compound & symmetry & method & shear modulus G [GPa] & Young's modulus E [GPa] \\
\hline
RuRh & P-6m2 & r2SCAN & 148 & 384 \\
CuPdS2 & Pmna & r2SCAN & 15 & 43 \\
PbVO3 & P4mm & r2SCAN & 45 & 109 \\
NbMo5 & Cmmm & r2SCAN & 114 & 298 \\